{"formula": "non-crystalline SiO₂ with 4.1 surface OH groups per square nanometer", "case": "reaction O-H* + MoO2Cl2 → O-MoO2Cl* + HCl at a full inhibitor layer of (dimethylamino)trimethylsilane (bound by SiMe3(NMe2) + H* → SiC3H9* + C2H7N; 2.8 per nm²), less one molecule per cell,, 1.45 nm² periodic slab, gas held at 10 Pa", "xc": "transition-state theory on r2SCAN+rVV10", "remark": "not checked against measurements; one patch of a glass that a learned potential made; the slab has a lower form; with estimated vibrations", "base-10 logarithm of the per-site net rate in s⁻¹ at 250 °C, assuming no competing reactions": -2.7, "base-10 logarithm of the per-site net rate in s⁻¹ at 400 °C, assuming no competing reactions": -2.1, "base-10 logarithm of the per-site net rate in s⁻¹ at 550 °C, assuming no competing reactions": -1.7}
{"formula": "amorphous Si₃N₄ with surface densities of 4.3 NH₂ and 4.3 NH per nm²", "case": "reaction N-H* + MoF6 → N-MoF5* + HF at a full inhibitor layer of acetic acid (bound by AcOH + NH2* → C2H3O2* + NH3; 4.3 per nm²), 1.16 nm² periodic slab, gas held at 10 Pa", "xc": "transition-state theory on r2SCAN+rVV10", "remark": "not checked against measurements; its edge-sharing tetrahedra may be unusually reactive; one patch of a glass that a learned potential made; the slab has a lower form; with estimated vibrations", "base-10 logarithm of the per-site net rate in s⁻¹ at 250 °C, assuming no competing reactions": -4.3, "base-10 logarithm of the per-site net rate in s⁻¹ at 400 °C, assuming no competing reactions": -3.4, "base-10 logarithm of the per-site net rate in s⁻¹ at 550 °C, assuming no competing reactions": -2.8}